Computed values

Task: estimate the PBEsol (partly with r2SCAN force constants) + T-matrix and Boltzmann transport result for Sb(Si) in beta-silicon nitride (direction-averaged, q = +1, n_def = 1e20 cm⁻³, carrier-phonon scattering not included) (remark: the same calculation in r2SCAN missed its lab check on dopants that give free carriers; the defect's scattering is probably a little low; may not be converged in the phonon mesh; this method makes the pure crystal's conductivity far too high).
Answer: additional thermal resistivity at 300 K 11 m K/kW